Calculated properties

## Hf2TaS2Se4 in P3m1
LDA results
remark: doubtful: it includes the strain energy of another functional's geometry
formation energy: -1.24 eV per atom

## MgCN2 (magnesium carbodiimide) in #166, 16 GPa
LDA results
computed band gap: 3.42 eV

## MnGa4 in #229
vdW-DF2 results
volume: 20.0 Å³ per atom

## MoRh2Al in I4/mmm
r2SCAN results
remark: doubtful
volume: 14.3 Å³ per atom

## Na2LiInBr4Cl2 in P1
r2SCAN results
volume: 28.1 Å³ per atom

## Zr5SiN8 in #166
GLLB-SC results
electron effective mass: 0.44 electron masses

## rock-salt HfN in Fm-3m, +3.6% shear strain between [110] and [001]
PET-OMAD-S (machine-learned potential) results
remark: without LO-TO splitting
highest zone-center phonon: 517 cm⁻¹

## Hg2MgZn3S6 in #8, +6.75% [001]/[010] shear strain
HSE06 results
computed smallest direct gap: 1.739 eV
energy relative to the unstrained cell: 7.354 meV/atom
shear stress: 1.566 GPa

## LuAlNb2O8 in #8
PBEsol results
shear modulus (Hill average): 48.46 GPa
Young's modulus (Hill average): 132.0 GPa
highest zone-centre vibration of the computed cell: 898.8 cm⁻¹
energy of mixing from AlNbO4 and LuNbO4 in the C2/m structure: 62.96 meV/atom
Poisson's ratio (Hill average): 0.362
longitudinal speed of sound in a polycrystal: 6.450 km/s

## HfZrV10 in C2/m, +0.8% biaxial strain in the (001) plane
r2SCAN results
longest distance from Zr to its first shell of neighbours: 3.121 Å
strain normal to the (001) plane: -1.073 %

## SrTiPt in #129
SevenNet-l3i5 (machine-learned potential) results
volume: 24.2 Å³ per atom

## Al2BP3 in I-4m2, +4.5% shear strain between [110] and [001]
DD-RSH-CAM results
computed smallest direct gap: 1.840 eV